Simulation summary

Formula; Symmetry; Case; Functional; Remark; Result
amorphous In-Ga-Zn oxide (In:Ga:Zn = 2:1:3); -; "O atom (bonded to 1 Ga and 2 Zn; 2.46 Å from the defect) at an O vacancy holding one H (charge -1; as H on metal; the missing O was bonded to 1 In, 1 Ga and 1 Zn; nearest metals Zn at 1.7 Å, Ga at 1.7 Å, In at 2.3 Å, In at 2.8 Å and Zn at 3.2 Å)"; HSE06 on r2SCAN geometries; "such values missed their lab check; a learned potential made the glass; it may ionize in a larger cell; metals trap two of the electrons, and in HSE06 such forms are almost never as stable as charge +1; the sign means little, as η is near 1"; ¹⁷O quadrupolar coupling constant C_Q -4.68 MHz
3C-silicon carbide; -; iridium-for-silicon substitution, overall spin moment 0 μB when the defect charge is +1, 1 μB when it is 0; HISS + one-dimensional multiphonon theory with HSE06 coupling; "the carrier changes its orbital on the way; from an extrapolated curve; near or past the s-wave limit, so it only shows fast capture; such values missed their lab check badly, and real capture can be far faster"; electron capture cross-section σn at room temperature via direct multiphonon emission, defect charge q = +1 before capture 1.1e-13 cm²
Si(110) with a monolayer of hydrogen (one H bound to each top Si); -; "reaction Si-H* + Si2Cl6 → Si-Si(SiCl3)Cl2* + HCl (ligand exchange on a hydrogen-ended surface; SiCl3 = trichlorosilyl), slab area 1.25 nm² per cell"; RPBE//r2SCAN+rVV10; not checked against measurements; "E(pre-reaction complex) − E(surface) − E(gas-phase reactant) 0.34 eV; energy of reaction ΔEr (reactants and products both separated) 1.45 eV; ΔE from infinitely separated reactants to infinitely separated products for the best of the sites tested 1.37 eV; ΔE (separated reactants → adsorbed products, before desorption) 1.50 eV; E_des of the gas-phase product -0.06 eV"
decomposition of adsorbed Hf(NH)Cl2 to adsorbed HfCl2 and adsorbed NH on Hf/N-terminated HfN(100); -; -; rev-vdW-DF2; this method puts whole depositions too far uphill; ΔrE for separately adsorbed species 1.42 eV
bare Ru(0001); -; "band of the C-O stretch of O bonded to C and Ru (the higher in wavenumber of 2 such; one mode per cell) at the reacting site after the step Cu(acac)2 → Cu(acac)* + acac*, 1.0 nm² cell"; r2SCAN+rVV10; "not checked against measurements; the product may have lower forms"; IIR per cell (E ⊥ surface) 0.9 km/mol
GaN(0001), with three F for every four top Ga atoms, after replacing 5.7 N per nm² by 3 F each; -; reaction N(surface) + 3 HF(g) → 3 F(surface) + NH3(g), 1.05 nm² cell; rev-vdW-DF2//r2SCAN+rVV10; "not checked against measurements; a rebuilt layer, which a real surface needn't reach; the polar slab has an unscreened field"; "average ΔE of reaction over the coverage range from zero to the present coverage -2.00 eV; coverage-averaged reaction energy, 3.8 nm⁻² → this coverage -1.57 eV"
rhombohedral LaAlO3; R-3c; W on Al's site; DD-RSH-CAM; -; "shortest W–O bond length, q = +3 1.89 angstrom; displacement of W from the lattice site in charge state +3 0.00 angstrom; shortest W–O bond length, q = +2 1.88 angstrom; displacement of W from the lattice site in charge state +2 0.00 angstrom; shortest W–O bond length, q = +1 1.97 angstrom; displacement of W from the lattice site in charge state +1 0.00 angstrom"
the reaction SiH3CH3* → CH3* + SiH3* on Si-terminated CoSi2(111) precovered with 2.7 Me-amd per nm²; -; 1.49 nm² cell, Me-amd: N,N'-dimethylacetamidinate; rev-vdW-DF2; "this method missed its lab check on clean surfaces' barriers; the layer has a lower arrangement that the search missed; counts from the reactant's rearranged layer; the top may be too high, as its layer is in a higher form than the reactant's; the barrier may be too low, as DFT didn't follow the whole path"; ETS relative to the gas-phase reactant 1.63 eV
CoAl; Pm-3m; antisite disorder, long-range order parameter 0.75, where 1 is ordered and 0 random, begun with parallel moments; DFT (PBEsol); from only two cells; "site-averaged absolute magnetic moment 0.24 μ_B; maximum absolute atomic magnetic moment 1.74 μ_B"
SiHCl2 adsorbed on Si-terminated tetragonal MoSi2(112) precovered with 1.8 C6H6 per nm²; -; cell cross-section 1.65 nm^2; rev-vdW-DF2; -; "net QTAIM charge on the adsorbate -0.54 e; adsorption-induced work function change 0.23 eV; highest unscaled harmonic adsorbate frequency ω_max 1349 cm^-1"
adsorbate-free Ge(100) with buckled Ge-Ge dimers in a p(2×2) arrangement; -; S atom (bonded to H and C, and to Ge of the surface) of intact adsorbed MeSH, θ = 0.78 nm⁻²; r2SCAN ΔSCF on r2SCAN+rVV10 geometries; "its lab check passed, but had no case like this; less sure, as electrons probably drifted into a level that the hole pulls down"; S 2p3/2 core-level binding energy (CLBE, from the surface's pre-adsorption vacuum level, aligned to one measured peak) 169.05 eV
Hf0.5Zr0.5O2:N,F in the polar Pca21 orthorhombic phase, 1.56% N and 1.56% F anion-site substitution; -; σ = 0, Hf16Zr16O62NF SQS (one configuration), lowest path found for P reversal of 32 f.u., no constraint on the path; r2SCAN meta-GGA; not checked against measurements; ΔEsw (switching barrier) 59.8 meV per formula unit
clean AlN(10-10) surface; -; "reaction CBr4(g) → CBr3* + Br* (dissociative adsorption; CBr3 goes to the Al atom and Br to the N atom) at two bonded surface atoms (bare Al and bare N), slab area 1.23 nm² per cell"; RPBE//r2SCAN+rVV10; not checked against measurements; E(pre-reaction complex) − E(surface) − E(gas-phase reactant) -0.30 eV
aqueous-phase Ge–O bond breaking by the HF2⁻ anion in germanium silicate modeled by the GeF3-OSi(OH)3 cluster; -; 1 M etchant, 3 more waters treated explicitly, associative channel; ωB97M-V/SMD//B3LYP-D4; "this method missed its lab check; no saddle was found, so a constrained structure stands in for it"; ΔG at 25 °C from the separated reactants to the first transition state (Ge–F bond formation with hydrogen transfer) 7.3 kJ mol⁻¹
Si-N bond scission by aqueous HF in Si(NH2)3-NH2 (a model cluster for Si3N4); -; with 1 more explicit water and 1 M etchant, adduct-forming associative path; PBE0-D3(BJ)/SMD//B3LYP-D4; "this method missed its lab check; ωB97M-V's Si-N barriers are far below those from measured etch rates"; "ΔG‡(25 °C, largest rise from reactants or any earlier minimum) 23.1 kJ mol⁻¹; log10 of the reaction rate per bond in 1/s from the Eyring equation at 25 °C with 1 M etchant 8.8"
beryllium and tin co-doped zinc blende AlN, 8.33 at.% Be and 8.33 at.% Sn on the cation sublattice; -; fully relaxed, single Al40Be4Sn4N48 SQS; r2SCAN+rVV10; -; unit-cell volume per cation site 21.05 Å^3
hydroxylated Al2O3(0001) of the α phase, with 15.3 bridging OH groups per nm²; -; "reaction O-H* + O-AlH2(NEtMe2)* → (O)2AlH(NEtMe2)* + H2 (later ligand exchange; following O-H* + AlH3(NEtMe2) → O-AlH2(NEtMe2)* + H2; the grafted Al is bonded to one O and one OH of the surface), slab area 1.37 nm² per cell"; r2SCAN+rVV10; -; "H···H distance at the TS (bond formation) 1.04 angstrom; TS bond length of the scissile O-H bond 1.21 angstrom; TS bond length of the scissile Al-H bond 1.84 angstrom; lower bound on the magnitude of the TS imaginary frequency 982 cm^-1"
titanium nitride (TiN); Fm-3m; ordered substitutional alloy with Mo occupying 1/8 of the Ti sites, neutral Ti7MoN8 cell of symmetry Fm-3m, in tension along [100], other stresses relaxed; r2SCAN meta-GGA; "not checked against measurements; earlier instabilities weren't tested; the pure host has one before its peak; too small to tell from the k-mesh's error"; Δσ_ideal/σ_ideal(pure host) 0.0 %
Re at an W site in a-W4N; -; averaged over sites; RPBE on r2SCAN geometries; "not checked against measurements; a learned potential made the glass; sites were chosen for an easy hop of the host's atom"; Em into a neighbouring V_W 0.93 eV
carbon vacancy close to the interface between a SiO2 overlayer and 4H-SiC(1-100); -; on the 4H-SiC side, 5.6 Å from interface 2, site with 4 Si nearest neighbors; HSE06 hybrid DFT; "one site in one model; this method missed its lab check"; "+1/0 CTL referenced to the VBM of amorphous SiO2 4.17 eV; E_CBM(a-SiO2) − ε(+1/0) 3.30 eV; 0/-1 trap level above the valence band edge of 4H-SiC 2.65 eV; thermodynamic charge-transition level ε(0/-1) below the conduction-band minimum of 4H-SiC 0.49 eV; 0/-1 CTL referenced to the VBM of amorphous SiO2 5.14 eV; E_CBM(a-SiO2) − ε(0/-1) 2.34 eV"
dangling bond of Ge3≡Ge• type near the Ge(001)/HfO2 interface; -; 0.6 Å into the Ge from interface 1, the upper (001) face of Ge against HfO2, total charge 0, reaction: Ge-H → bare Ge + H in a nearby bond; r2SCAN + transition-state theory with a kT/h prefactor; "one path at one site in one model; a route with other bond changes is lower; not checked against measurements"; "common logarithm of the forward rate coefficient in s⁻¹, with zero-point correction, at 125 °C -9.4; common logarithm of the forward rate coefficient in s⁻¹, with zero-point correction, at 400 °C -0.1; log10 kr (s⁻¹, ZPE-corrected, T = 125 °C) 4.8; log10 kr (s⁻¹, ZPE-corrected, T = 400 °C) 8.3"
molybdenum mononitride (MoN); Pnma; potassium-for-molybdenum substitution, Δμi ≤ 0 and vacancy E_f ≥ 0 as the only bounds on the rich limits, no limits from other compounds; r2SCAN meta-GGA; "not checked against measurements; the perfect host can distort, which makes this less sure"; "solution energy of K under Mo-rich conditions, relative to bulk K 4.28 eV; solution energy of K under N-rich conditions, relative to bulk K 3.25 eV"
Ni; Fm-3m; V migration by the vacancy mechanism, path: the lowest for long-range travel, on Ni's site, paired with a vacancy of Ni; RPBE; this method missed its lab check; "pressure derivative of the migration barrier, dE_m/dP 2.0 Å^3; strain derivative of the migration barrier for biaxial strain in the (111) plane (tensile positive), minimum over orientations -35 meV/%; dE_m/dε for in-plane biaxial strain, (111) plane (ε > 0 in tension, max. over orientations) -27 meV/%; min. dE_m/dε over orientations (uniaxial stress ∥ [100], tensile ε > 0) -78 meV/%; maximum strain derivative of the migration barrier over orientations, uniaxial stress along [100] (tensile strain positive) 36 meV/%"
free-standing (011) slab of monoclinic (P21/c) Hf0.5Zr0.5O2 with 8 cation layers; -; Hf planes alternating with Zr planes, each surface with 1 excess O bound as peroxo species per 38 Å² cell; r2SCAN+rVV10; "not checked against measurements; the k-mesh can miss a band edge"; "ionization potential (IP) at the face with the higher vacuum level 7.09 eV; IP (surface with the lower vacuum level) 6.95 eV; electron affinity (E_vac − EC), higher-E_vac face 3.23 eV; electron affinity relative to the lower of the film's two vacuum levels 3.08 eV; calculated energy band gap (counting any surface states) 3.87 eV"